When Al in an interstitial position in rhombohedral GeTe is calculated with r2SCAN+rVV10 (remark: the guest may have taken a host atom's site; this charge state isn't settled), the nearest-neighbour distance d_NN of Al (neighbour: Ge), charge -1 is 2.48 Å.